Computed values

At the PBEsol+D3 level, CsAgMgTe2 [I-4m2] (+1.5% uniaxial strain along [100]) shows an atomic volume of 32 Å³ per atom.
At the HSE06 level, CaMnSi2O6 [R-3] (remark: without LO-TO splitting) shows a highest-frequency Γ mode without LO–TO splitting of 1098 cm^-1.
According to WC, cubic intermetallic ZrRh₂Zn [Fm-3m, No. 225] has a density of states N(E) averaged over approximately EF ± 0.2 eV of 0.238 states/eV per atom and an average Fermi velocity of 4.656 10⁵ m/s.
At the PBEsol level, rhombohedral ordered Sn₀.₁₂₅Ge₀.₆₂₅Si₀.₂₅ [R3m, No. 160] (remark: without LO-TO splitting) shows a highest-frequency Γ mode without LO–TO splitting of 456 cm^-1.